Calculated properties

PBEsol run on InIrFeTi in F-43m finished: C44 = 105.5 GPa, ν (Hill average) = 0.311, isotropic aggregate VP = 5.336 km/s, transverse acoustic velocity vT in polycrystalline form = 2.792 km/s, Debye temperature (elastic) = 381.4 K
MACE-MPA-0 (machine-learned potential) run on Ba3O2Se in P-3m1 finished: C44 = 29.24 GPa, ν (Hill average) = 0.293, isotropic aggregate VP = 3.828 km/s, transverse acoustic velocity vT in polycrystalline form = 2.071 km/s, Debye temperature (elastic) = 231.3 K
MACE-MPA-0 (machine-learned potential) run on CuW2Ta2 in I4/mmm finished: C44 = 84.62 GPa, ν (Hill average) = 0.345, isotropic aggregate VP = 4.567 km/s, transverse acoustic velocity vT in polycrystalline form = 2.222 km/s, Debye temperature (elastic) = 293.2 K
PET-OMat-S (machine-learned potential) run on Mn2FePt9 in P-3m1 finished: C44 = 65.53 GPa, ν (Hill average) = 0.328, isotropic aggregate VP = 4.106 km/s, transverse acoustic velocity vT in polycrystalline form = 2.076 km/s, Debye temperature (elastic) = 280.6 K